Computed values

MACE-MPA-0 (machine-learned potential) run on NdInOS (space group P4/nmm) finished: formation enthalpy = -1.9 eV/atom